First-principles data

compound, case, theory, remark, result
"magnesium and hafnium co-doped GaN, hexagonal BN-like polymorph with planarity enforced, 4.17% and 4.17% of cation sites respectively", "stress-free, one quasi-random Ga44Mg2Hf2N48 cell", HSE06 on r²SCAN+rVV10 geometries, this method missed its lab check, theoretical band gap Eg (counting any defect levels) 2.68 eV
amorphous InGaZnO4 with a low mass density of 4.75 g cm⁻³, "O atom (bonded to 2 In and 1 Ga; 2.58 Å from the defect) at interstitial H (charge -1; as a hydroxyl; nearest metals Ga at 2.3 Å, In at 2.6 Å, Zn at 3.0 Å, Ga at 3.1 Å and In at 3.1 Å)", HSE06 on r²SCAN geometries, "such values missed their lab check; a learned potential made the glass; metals trap two of the electrons, and in HSE06 such forms are almost never as stable as charge +1", ¹⁷O quadrupole coupling constant (C_Q) 5.44 MHz
Cs + Ir system (two neutral atoms in free space), "lowest electronic state found, spin-unrestricted", scalar-relativistic ωB97M-V, unlike r2SCAN's, number of unpaired electrons (nα − nβ) at r = 2.2 Å 0.00
amorphous indium gallium zinc oxide with an atomic ratio of In:Ga:Zn = 2:1:3, "O atom (bonded to 1 Ga and 2 Zn; 3.12 Å from the defect) at an O vacancy (charge 0; the missing O was bonded to 2 In, 1 Ga and 1 Zn; nearest metals In at 1.9 Å, In at 2.2 Å, Ga at 2.4 Å, Zn at 3.0 Å and Zn at 3.4 Å)", DFT (r2SCAN), such values missed their lab check; a learned potential made the glass; includes a lasting rearrangement of the glass, ¹⁷O quadrupole coupling constant (C_Q) 2.94 MHz; quadrupolar asymmetry parameter ηQ 0.54
"fluorinated monoclinic ZrO2(-111), with 18.0 F per nm²", "reaction Zr(C2H5)2* + F* + C2H6(g) → Zr(C2H5)3* + HF(g) at a top Zr atom (originally bonded to already come out onto the surface, 6.4 Å from its site, and has 6 F), in a rebuilt form of the surface, 1.33 nm² cell", RPBE//r²SCAN+rVV10, "not checked against measurements; includes a rearrangement of the surface; the surface has many rebuilt forms, and lower ones may exist; the surface is metastable, as it has a lower form", ligand uptake energy (negative = exothermic) 2.32 eV
acid dissociation [NbO(OH)2(H2O)3]⁺ ⇌ [NbO(OH)3(H2O)2] + H⁺ in water, -, PBE0-D3(BJ)/SMD//B3LYP-D4 with no outer waters and a literature proton hydration energy, the same calculation in ωB97M-V/SMD missed its lab check; the method's mean absolute error on like measurements is 4.1 log units, pK_a at 25 °C 0.9
Si2H6 adsorbed on the W(110)(2×1)-O surface with O in threefold hollows at 1/2 ML, "coverage 0.88 per nm², reacted: split into Si2H5 (on W) and H (on W), 1 Si-H bond opened", r²SCAN+rVV10, not checked against measurements; other products may be lower, adsorption energy of the reacted state relative to the gas-phase molecule (negative if exothermic) -2.29 eV
an isolated pair of neutral Zr and Cs atoms, "lowest electronic state found, classical scattering by the repulsive part of the potential, Cs striking Zr at rest, by laboratory energy", scalar-relativistic r²SCAN, not checked against measurements, nuclear stopping power per unit atomic number density at 246 eV 703 eV Å²; nuclear stopping power per unit atomic number density at 737 eV 1300 eV Å²; nuclear stopping power per unit atomic number density at 2457 eV 2300 eV Å²; nuclear stopping power per unit atomic number density at 7371 eV 3680 eV Å²